{"compound": "amorphous InGaZnO4 of low density (4.75 g/cm³)", "system": "In atom (with a share of the trapped electrons; neighbours O at 2.10, 2.14 and 2.21 Å; nearest metal Zn at 2.63 Å; 4.96 Å from the defect) at interstitial H (charge -1; as a hydroxyl; nearest metals Zn at 2.4 Å, In at 2.7 Å, Ga at 3.0 Å, Zn at 3.4 Å and Zn at 4.0 Å)", "method": "r2SCAN", "remark": "such values missed their lab check, which had only other elements; a learned potential made the glass; metals trap two of the electrons, and in HSE06 such forms are almost never as stable as charge +1; includes a lasting rearrangement of the glass", "QCC C_Q for In-115 [MHz]": -325, "η_Q": 0.23}